Calculations on CrOSe in C2/m, no. 12 with DFT (r2SCAN) (remark: without LO-TO splitting) yield a highest optical phonon frequency at Γ of 572 cm-1. With r²SCAN+U, we obtain for Cr3O4 in I41/amd, no. 141 (remark: without LO-TO splitting) a highest optical phonon frequency at Γ of 653 cm-1.